Computed values

* Ga6NPAs4 (Pm, #6): PBEsol near-Fermi-level density of states (DOS, window half-width ≈ 0.4 eV) 0.039 states/eV per atom